compound; symmetry; theory; energy above hull [meV/atom]; cohesive energy [eV/atom]; density [g/cm³]; measured
O12 S3 Y2; R3̄c, No. 167; DFT (r2SCAN); 0.0; 5.33; 2.66; O12 S3 Y2 (phase not stated): density = 2.61 g/cm³